Simulation summary

compound; symmetry; system; method; remark; ionization energy [eV]
Ba2TiMnSe6; -; (10-10) film, about 12 Å thick, with S for the outermost Se; DFT-HSE06; -; 4.25
(001)-oriented scheelite GdNbO4 surface; -; 5.5 Å thick layer; PBEsol+SOC; -; 7.12
lithium nickel oxide Li2NiO3; No. 12; (010) surface, 8.4 Å thick layer; DFT-HSE06; doubtful: differences from other cells or methods may come from unequal k-meshes, smearings or other settings; 6.56
TiPtO4; I41md; (110) surface, 13.8 Å film; vdW-DF2; -; 7.17